Computed values

compound; space group; case; functional; remark; result
gaseous InH(OMe)2; -; name: hydridodimethoxoindium; binary-encounter-Bethe (BEB) theory on G0W0 levels//ωB97X-D3(BJ); not checked against measurements; "total electron-impact ionization cross section at 70 eV 14.5 Å²; total electron-impact ionization cross section at 100 eV 14.5 Å²; total electron-impact ionization cross section at 200 eV 12.1 Å²; total electron-impact ionization cross section at 500 eV 7.42 Å²; total electron-impact ionization cross section at 1000 eV 4.59 Å²"
amorphous InGaZnO4 quenched at 270 K/ps; -; "In atom (bonded to 5 O and 1 H; to 6 O without the defect; 2.02 Å from the defect) at an O vacancy with one H 3.6 Å away (charge -1; as H on metal; the missing O was bonded to 2 In and 1 Ga; the metals nearest to the vacant site are Zn at 1.5 Å, In at 1.9 Å, Zn at 2.1 Å, Zn at 2.6 Å and Ga at 3.0 Å)"; LAK on r2SCAN geometries; "such values missed their lab check, which had only other elements; a learned potential made the glass; metals trap two of the electrons, and in HSE06 such forms are almost never as stable as charge +1; includes a lasting rearrangement of the glass"; quadrupole coupling C_Q of ¹¹⁵In 189 MHz
rutile germania; -; Ge-site Ni (Ni_Ge), overall spin moment 1 μB when the defect charge is -1, 2 μB when it is -2; HSE06 + one-dimensional multiphonon theory; "from an extrapolated curve; other routes probably dominate; such values missed their lab check badly, and real capture can be far faster"; "direct multiphonon capture cross-section at 300 K (hole capture at charge -2) 9.1e-23 cm²; direct multiphonon capture cross-section at 150 K (hole capture at charge -2) 1.2e-22 cm²; direct multiphonon capture cross-section at 450 K (hole capture at charge -2) 1.3e-22 cm²; direct multiphonon capture coefficient at 300 K (hole capture at charge -2) 9.4e-16 cm³/s; activation energy of the capture cross-section near 300 K (hole capture at charge -2) 0.01 eV"
OH adsorbed on Ir(211) with an F precoverage of 12.8 nm⁻²; -; supercell area of 1.09 nm²; RPBE//rev-vdW-DF2; "the same calculation in rev-vdW-DF2 missed its lab check on clean surfaces; the layer rearranges into a higher form than its reference, and a lower one may exist"; "formation energy (against H2O(g) and H2(g)) 0.73 eV; change in adsorption energy from the clean surface (positive if weaker) 1.03 eV"
amorphous In-Zn oxide (In:Zn = 1:2); -; "Zn atom (neighbours O at 1.92, 1.94, 2.01 and 2.11 Å; nearest metal Zn at 2.67 Å; 2.46 Å from the defect) at an O vacancy (charge +2; the missing O was bonded to 5 Zn; nearest metals Zn at 2.0 Å, Zn at 2.1 Å, Zn at 2.1 Å, Zn at 2.5 Å and Zn at 2.5 Å)"; DFT-r2SCAN; "such values missed their lab check; a learned potential made the glass; includes a lasting rearrangement of the glass"; "quadrupole coupling C_Q of ⁶⁷Zn 21.9 MHz; field-gradient asymmetry η 0.81"
titanium trialuminide; I4/mmm; Al-site Be (Be_Al), lowest-energy inequivalent site; DFT-r2SCAN; -; "Bader charge of Be 0.14 e; magnetic moment of Be 0 μB; relaxation volume -5.3 Å³; shortest Be-Al distance 2.62 Å; shortest Be-Ti distance 2.87 Å"
amorphous Ga-Zn oxide (Ga:Zn = 1:2); -; "O atom (bonded to 1 Ga and 3 Zn; 3.30 Å from the defect) at an O vacancy holding one H (charge +1; as H on metal; the missing O was bonded to 2 Ga and 1 Zn; nearest metals Zn at 1.9 Å, Ga at 2.0 Å, Ga at 2.4 Å, Zn at 3.2 Å and Ga at 3.3 Å)"; DFT-r2SCAN; "not checked against measurements; a learned potential made the glass; without the cell's charged background, about 0.2 eV higher per unit of positive charge; with the core hole its sign may differ"; "initial-state O 1s binding-energy shift (relative to its element's mean in the defect-free film) 0.61 eV; initial-state O 1s binding-energy shift (relative to the same atom without the defect) -0.06 eV"
α-Al2O3; R-3c; Ca on Al's site next to Si on Al's site, charge +1, spin 1/2, about C1 symmetry, nucleus: O with 3 Al at 1.86 to 1.94 Å, 1 O at 2.12 Å and 1 Ca at 2.13 Å, 2.12 Å from the atom with the most spin; DFT-HSE06; -; "isotropic ¹⁷O hyperfine coupling a -71.0 MHz; axial ¹⁷O hyperfine coupling b (A∥ = a + 2b) -70.9 MHz; quadrupole coupling eQVzz/h of ¹⁷O -6.46 MHz; field-gradient asymmetry η 0.28; net spin on the atom (in its Voronoi cell) 0.422 electrons; net s spin on the atom (in its PAW sphere) 0.011 electrons"